Simulation summary

According to DFT-HSE06, N-on-O substitutional defect near the amorphous Al2O3/amorphous InGaZnO4 heterointerface (at a depth of 2.7 Å in amorphous InGaZnO4 from interface 2, with 1 Ga, 2 In and 1 Zn nearest neighbors) (remark: one site in one model; one charge is only metastable; the glass itself may hold the carrier; the defect moves or rebonds away from this site; a nearby site is lower; a lower state of another sort isn't counted; includes a wider rearrangement of the stack; not converged with the cell's size; an unsure charge correction; this method missed its lab check) has a transition level above valence band of amorphous InGaZnO4 (+4/+3) of 2.92 eV, a transition level below conduction band of amorphous InGaZnO4 (+4/+3) of -0.30 eV, a transition level above valence band of amorphous Al2O3 (+4/+3) of 2.82 eV and a transition level below conduction band of amorphous Al2O3 (+4/+3) of 2.62 eV.
At the TASK level, N_O+F near the a-SiO2/a-InGaZnO4 interface (model 2) (in the amorphous InGaZnO4, 1.5 Å away from interface 1) (remark: one site in one model; includes a wider rearrangement of the stack; the same calculation in HSE06 missed its lab check) shows a transition level above valence band of amorphous InGaZnO4 (0/-1) of 1.15 eV.